With r2SCAN, we obtain for Ni2TaGa (Fm-3m) a pressure dependence ∂νi/∂P of the highest-frequency vibration of 2.1 cm-1/GPa, a Grüneisen parameter of the highest-frequency mode of 2.29, a minimum of −∂ln ωi/∂ln V over modes with ωi ≥ 50 cm-1 of 2.22 and an elastic bulk modulus of 214 GPa.

With HSE06 + spin-orbit coupling, we obtain for electrons as charge carriers in CaSnO3 (R-3) an absolute Seebeck coefficient S(T = 300 K) at doping level N = 1e+18 cm⁻³ of -371 uV/K, an absolute Seebeck coefficient S(T = 300 K) at doping level N = 1e+19 cm⁻³ of -183 uV/K and an absolute Seebeck coefficient S(T = 300 K) at doping level N = 1e+20 cm⁻³ of -54 uV/K.

Calculations on holes in pyrite-type MgSe2 (Pa-3) with r2SCAN + spin-orbit coupling yield a peak thermoelectric power factor per relaxation time at 300 K of 22 ×10¹⁰ W/(m K² s), a peak thermoelectric power factor per relaxation time at 600 K of 46 ×10¹⁰ W/(m K² s) and a peak thermoelectric power factor per relaxation time at 900 K of 63 ×10¹⁰ W/(m K² s).

Calculations on AlCrMoO6 (P4_2nm) (at 600 K) with r2SCAN+U yield a cubic anharmonicity of the forces at classical thermal amplitudes as a percentage of the harmonic term of 19, a 4ph percentage of the scattering rate of heat-carrying modes of 7 and a coherence contribution to lattice thermal conductivity in percent of 11.